Within PBEsol, the (10-11) surface of Cu2Sb3 [R-3c] (5.6 Å film) is found to have an E_vac − EF of 4.5 eV.

the (110) cubic Ca2AgIn surface [Fm-3m, no. 225] (thickness t = 7.9 Å) was studied in r2SCAN, where its E_vac − EF equals 3.3 eV.

Within PBEsol, a (010) slab of Mn2Ag2AlS6 (about 10 Å thick, orientation given in the ordered crystal's axes, with tellurium in place of the outermost sulfur) is found to have an E_vac − EF of 4.8 eV.

Within r2SCAN+rVV10, the (10-11) hexagonal ZrCr6Ge6 surface [P6/mmm, no. 191] (thickness t = 3.8 Å) is found to have an E_vac − EF of 4.7 eV.